First-principles data

r2SCAN on r2SCAN+rVV10 geometries predicts that the reaction Si-O + H2S → Si-SH + H-O of one molecule with one Si-O bond in CH2-bridged OSG (SiCOH) with CH2 at 25% of the bridging sites (modeled as Si32C16O48H32) (a single typical 1.62 Å bond between the attacked Si (bound to 4 O) and the leaving O (bound to 2 Si, bond angle 136°)) (remark: the same calculation in r2SCAN+rVV10 missed its lab check on reaction energies; the glass is a bond-switching model) has a reaction energy relative to the gas-phase molecule and the pristine glass (negative = exothermic) of 1.69 eV.
r2SCAN+rVV10 gives the reaction Al-O + H2 → Al-H + H-O of one molecule with one Al-O bond in amorphous LaAlO3 (lowest found in a search over such bonds) (remark: this method missed its lab check on reaction energies; a learned potential made the glass; the search is unsure in glasses with a metal; the attacked bond doesn't fully break) a reaction energy relative to the gas-phase molecule and the pristine glass (negative = exothermic) of -0.04 eV.
r2SCAN+rVV10//rev-vdW-DF2 gives the reaction NH3* + F* → NH2* + HF* on Mo/Si-terminated tetragonal MoSi2(110) (remark: not checked against measurements) a reaction energy E_rxn, non-interacting separate adsorbates of 1.00 eV.
rev-vdW-DF2 predicts that H atom transfer from adsorbed AlH3Cl to the Al-terminated Ni2Al3(10-11) surface, leaving AlH2Cl* (remark: this method puts whole depositions too far uphill) has a reaction energy E_rxn, non-interacting separate adsorbates of -0.08 eV.
r2SCAN+rVV10//rev-vdW-DF2 gives the reaction NH2* → NH* + H* on Si-terminated tetragonal WSi2(112) precovered with 7.2 N per nm² (1.24 nm² cell) (remark: not checked against measurements; the surface itself rearranges) a reaction energy E_rxn, non-interacting separate adsorbates of -0.06 eV.
rev-vdW-DF2 on r2SCAN+rVV10 geometries predicts that the reaction In-O + H2S → In-SH + H-O of one molecule with one In-O bond in a-InGaZnO4 (at one 2.23 Å bond picked for a low transition state, with the attacked In bonded to 6 O, and the leaving O to 1 Ga, 2 Zn and 1 In at angles of 95°, 123° and 126° to the bond) (remark: the same calculation in r2SCAN+rVV10 missed its lab check on reaction energies; a learned potential made the glass; other bonds change too; the search is unsure in glasses with a metal; the molecule falls apart with no barrier) has a reaction energy relative to the gas-phase molecule and the pristine glass (negative = exothermic) of -0.20 eV.
RPBE//rev-vdW-DF2 gives the reaction H2* + I* → HI* + H* on Al/Cu-terminated η2-CuAl(001) (axes b < c < a) (remark: not checked against measurements) a reaction energy E_rxn, non-interacting separate adsorbates of 1.43 eV.
rev-vdW-DF2//r2SCAN+rVV10 predicts that the etch step SF4(g) → 2 F (each on 1 Hf) + SF2 (on 1 O), with the surface's O-Hf formed, and Hf-O and Hf-O parted (SF4 breaking its S-F bond) on bare amorphous HfO2 (1.19 nm² cell) (remark: not checked against measurements; one patch of a glass that a learned potential made) has an energy of the product relative to the separated reactants of -3.27 eV.
rev-vdW-DF2 gives SiHI* → SiI* + H* on Si/Ti-terminated Ti5Si3(0001) (remark: not checked against measurements; the program warned about an electronic state) a reaction energy E_rxn, non-interacting separate adsorbates of -0.58 eV.
RPBE//rev-vdW-DF2 predicts that the surface reaction Ta(CH3O)5(NH)(ads) + H(ads) → Ta(CH3O)4(NH)(ads) + CH3OH(ads) on N-terminated ε-TaN(10-11) (remark: this method puts whole depositions too far uphill) has a reaction energy E_rxn, non-interacting separate adsorbates of 0.41 eV.
RPBE//rev-vdW-DF2 gives the reaction Al(C2H5)(EtCp)* → Al(C2H5)* + (EtCp)* on Al-terminated NiAl(100) (remark: this method puts whole depositions too far uphill; an adsorbate's ring lies on the surface, and has nearly left its metal) a reaction energy E_rxn, non-interacting separate adsorbates of -1.52 eV.
HSE06-D3(BJ)//r2SCAN+rVV10 gives the etch step SOCl2(g) → Cl (on 4 Sr) + SOCl (on 1 O and 3 Sr), with the surface's Ti-O, Sr-O, Sr-O and Sr-O parted (SOCl2 breaking its S-Cl bond) on tetragonal SrTiO3(001) (clean, SrO-terminated) (1.21 nm² surface cell) (remark: not checked against measurements) an energy of the product relative to the separated reactants of -5.27 eV.